Simulation summary

r²SCAN predicts that a phosphorus–vacancy defect pair (PTe–VTe) in cadmium(II) telluride (CdTe) (charge +1) (remark: such values missed their lab check, which had only other elements) has an initial-state Cd 3d BE shift vs. pristine bulk (one atom, 5.7 Å from defect center) of 0.69 eV, a ΔE_B(Te 3d) relative to the perfect crystal (initial state, mean of 2 atoms 6.0 Å from the defect centre) of 0.06 eV, a ΔE_B(Te 3d) relative to the perfect crystal (initial state, mean of 2 atoms 6.1 Å from the defect centre) of 0.06 eV, a ΔE_B(Te 3d) relative to the perfect crystal (initial state, mean of 4 atoms 6.2 Å from the defect centre) of 0.40 eV, an initial-state Te 3d BE shift vs. pristine bulk (one atom, 6.9 Å from defect center) of 0.03 eV and an initial-state Te 3d BE shift vs. pristine bulk (one atom, 7.0 Å from defect center) of 0.41 eV.